DFT results

Q: What does DFT (r2SCAN) give for Fe5Ni6Cu (Cmmm)?
A: The plasma energy is 5.88 eV, the vF,rms is 5.04 ×10⁵ m/s, the resistivity–mean free path product (ρλ) is 10.4 ×10⁻¹⁶ Ω m², the smallest intraband plasma frequency is 5.78 eV, the largest principal value of ωp is 5.98 eV and the electrical resistivity times electron mean free path (ρ·λ) for transport along the best axis is 8.91 ×10⁻¹⁶ Ω m².

Task: estimate the DFT (r2SCAN) result for LiYbS2 (lithium ytterbium sulfide) (R-3m).
Answer: plasma energy 0.97 eV, vF,rms 1.22 ×10⁵ m/s, resistivity–mean free path product (ρλ) 91.0 ×10⁻¹⁶ Ω m², smallest intraband plasma frequency 0.46 eV, largest principal value of ωp 1.14 eV and electrical resistivity times electron mean free path (ρ·λ) for transport along the best axis 69.1 ×10⁻¹⁶ Ω m²

Task: estimate the r²SCAN+rVV10 result for LaMo6Te8 (R-3).
Answer: plasma energy 1.19 eV, vF,rms 1.31 ×10⁵ m/s, resistivity–mean free path product (ρλ) 51.5 ×10⁻¹⁶ Ω m², smallest intraband plasma frequency 1.16 eV, largest principal value of ωp 1.26 eV and electrical resistivity times electron mean free path (ρ·λ) for transport along the best axis 46.8 ×10⁻¹⁶ Ω m²

Q: What does DFT (r2SCAN) give for YSc5Pd6 (Cmmm)?
A: The plasma energy is 5.87 eV, the vF,rms is 6.40 ×10⁵ m/s, the resistivity–mean free path product (ρλ) is 9.41 ×10⁻¹⁶ Ω m², the smallest intraband plasma frequency is 5.72 eV, the largest principal value of ωp is 5.97 eV and the electrical resistivity times electron mean free path (ρ·λ) for transport along the best axis is 9.11 ×10⁻¹⁶ Ω m².

Task: estimate the DFT (r2SCAN) result for Fe6IrSi (P4/mmm).
Answer: plasma energy 4.94 eV, vF,rms 3.88 ×10⁵ m/s, resistivity–mean free path product (ρλ) 9.49 ×10⁻¹⁶ Ω m², smallest intraband plasma frequency 4.82 eV, largest principal value of ωp 5.17 eV and electrical resistivity times electron mean free path (ρ·λ) for transport along the best axis 8.89 ×10⁻¹⁶ Ω m²

Q: What does DFT (r2SCAN) give for Ca5AuZn4 (P4/mmm)?
A: The plasma energy is 5.65 eV, the vF,rms is 6.82 ×10⁵ m/s, the resistivity–mean free path product (ρλ) is 11.5 ×10⁻¹⁶ Ω m², the smallest intraband plasma frequency is 5.38 eV, the largest principal value of ωp is 5.78 eV and the electrical resistivity times electron mean free path (ρ·λ) for transport along the best axis is 10.8 ×10⁻¹⁶ Ω m².

Task: estimate the DFT (r2SCAN) result for Tm2NiSn6 (Cmmm).
Answer: plasma energy 4.60 eV, vF,rms 7.93 ×10⁵ m/s, resistivity–mean free path product (ρλ) 19.3 ×10⁻¹⁶ Ω m², smallest intraband plasma frequency 2.75 eV, largest principal value of ωp 5.58 eV and electrical resistivity times electron mean free path (ρ·λ) for transport along the best axis 13.3 ×10⁻¹⁶ Ω m²

Q: What does r²SCAN+rVV10 give for SrCa2PuTe4 (P2/m)?
A: The plasma energy is 1.40 eV, the vF,rms is 3.23 ×10⁵ m/s, the resistivity–mean free path product (ρλ) is 93.1 ×10⁻¹⁶ Ω m², the smallest intraband plasma frequency is 1.31 eV, the largest principal value of ωp is 1.48 eV and the electrical resistivity times electron mean free path (ρ·λ) for transport along the best axis is 82.4 ×10⁻¹⁶ Ω m².

Q: What does DFT (r2SCAN) give for TiZnInGa (Pmmm)?
A: The plasma energy is 4.92 eV, the vF,rms is 7.29 ×10⁵ m/s, the resistivity–mean free path product (ρλ) is 15.8 ×10⁻¹⁶ Ω m², the smallest intraband plasma frequency is 4.68 eV, the largest principal value of ωp is 5.06 eV and the electrical resistivity times electron mean free path (ρ·λ) for transport along the best axis is 14.9 ×10⁻¹⁶ Ω m².

Task: estimate the DFT (r2SCAN) result for MgNb5Rh6 (P2/m).
Answer: plasma energy 3.37 eV, vF,rms 3.18 ×10⁵ m/s, resistivity–mean free path product (ρλ) 15.2 ×10⁻¹⁶ Ω m², smallest intraband plasma frequency 2.54 eV, largest principal value of ωp 3.74 eV and electrical resistivity times electron mean free path (ρ·λ) for transport along the best axis 12.4 ×10⁻¹⁶ Ω m²

Task: estimate the DFT (r2SCAN) result for Sr2Au6Sn3 (P-62m).
Answer: plasma energy 3.58 eV, vF,rms 5.40 ×10⁵ m/s, resistivity–mean free path product (ρλ) 24.2 ×10⁻¹⁶ Ω m², smallest intraband plasma frequency 3.01 eV, largest principal value of ωp 4.49 eV and electrical resistivity times electron mean free path (ρ·λ) for transport along the best axis 16.6 ×10⁻¹⁶ Ω m²

Task: estimate the DFT (r2SCAN) result for Y4PtAu3 (Pmm2).
Answer: plasma energy 3.91 eV, vF,rms 4.61 ×10⁵ m/s, resistivity–mean free path product (ρλ) 16.0 ×10⁻¹⁶ Ω m², smallest intraband plasma frequency 3.07 eV, largest principal value of ωp 4.37 eV and electrical resistivity times electron mean free path (ρ·λ) for transport along the best axis 12.9 ×10⁻¹⁶ Ω m²